DFT results

diamond (carbon), diffusion of interstitial zinc, path: the lowest for long-range travel, charge +2; DFT-HSE06 (remark: the same calculation in r2SCAN missed its lab check); migration volume (positive if pressure raises the barrier) 1.1 Å³; slope of the migration barrier with tensile biaxial strain in the (001) plane -58 meV/%; slope of the migration barrier with tensile strain under uniaxial stress along [110] (minimum over orientations) -144 meV/%; slope of the migration barrier with tensile strain under uniaxial stress along [110] (maximum over orientations) 86 meV/%
hydrogen interstitial close to the amorphous HfO2/amorphous SiO2 interface, on the a-HfO2 side, 4.0 Å from interface 2, bonds: 1 O at charge +1, 3 Hf at charge -1; DFT-HSE06 (remark: one site in one model); net spin moment (charge state +1) 0.00 μB; length of the H atom's shortest bond, to O (charge state +1) 0.974 Å; intrinsic atomic orbital (IAO) charge of the H atom (charge state +1) 0.39 e